Measurements on FeB (Pnma) find a density of 6.75 g/cm³.
Q: What does r²SCAN give for iron monoboride (FeB) in I41/amd, No. 141?
A: The density is 6.80 g/cm³, the energy above competing phases is 8 meV/atom, the cohesive energy is 5.68 eV/atom and the states at Fermi level is 0.42 per eV per atom.

Task: estimate the r2SCAN+rVV10 result for Cs7Rb2Ag3As2I6 in R-3m, No. 166.
Answer: density 4.79 g/cm³, energy above competing phases 22 meV/atom and cohesive energy 2.80 eV/atom

Q: What does r²SCAN give for LiHgZn3InS6 in C2, No. 5?
A: The density is 4.58 g/cm³, the energy above competing phases is 18 meV/atom and the cohesive energy is 3.09 eV/atom.

Q: What does r2SCAN+U give for CuMgVO4 in Imma, No. 74?
A: The density is 4.60 g/cm³.

Q: What does r²SCAN give for gamma-tristrontium tungstate?
A: The density is 6.29 g/cm³, the energy above competing phases is -22 meV/atom and the cohesive energy is 6.03 eV/atom.

Task: estimate the r²SCAN result for Zr2Ge3 in P42/nmc (no spin).
Answer: density 7.19 g/cm³, cohesive energy 5.32 eV/atom and states at Fermi level 0.315 per eV per atom

Q: What does r²SCAN give for Ti6Ta3Au4C6H in R3m, No. 160?
A: The density is 11.03 g/cm³, the cohesive energy is 6.43 eV/atom and the states at Fermi level is 0.333 per eV per atom.

Experiment gives SO3 (P21/c) a density of 2.42 g/cm³ (asbestos-like form). Experiment gives SO3 (phase not stated) a cohesive energy of 1480.8 kJ/mol, or 3.8369 eV per atom (enthalpy of atomisation at 298.15 K).
Task: estimate the r2SCAN+rVV10 result for sulfur(VI) oxide (SO3) in P21/c, No. 14.
Answer: density 2.62 g/cm³, energy above competing phases -205 meV/atom and cohesive energy 4.07 eV/atom

Task: estimate the r²SCAN result for CuTaS3 in Pnma, No. 62.
Answer: density 5.68 g/cm³, energy above competing phases -42 meV/atom and cohesive energy 5.06 eV/atom

When Al2Te3 (phase not stated) is measured, the density is 4.5 g/cm³ (300 K) and the cohesive energy is 3.36 eV per atom (heats of formation).
Task: estimate the r²SCAN result for dialuminum tritelluride (Al2Te3) in P42/mnm, No. 136.
Answer: density 4.26 g/cm³, energy above competing phases 53 meV/atom and cohesive energy 3.31 eV/atom

Q: What does r²SCAN give for La3SnN in Cmcm?
A: The density is 6.66 g/cm³, the energy above competing phases is 112 meV/atom, the cohesive energy is 5.00 eV/atom and the states at Fermi level is 0.75 per eV per atom.

Task: estimate the r²SCAN result for CaAlBO4 in Pnma, No. 62.
Answer: density 3.32 g/cm³, energy above competing phases 44 meV/atom and cohesive energy 6.43 eV/atom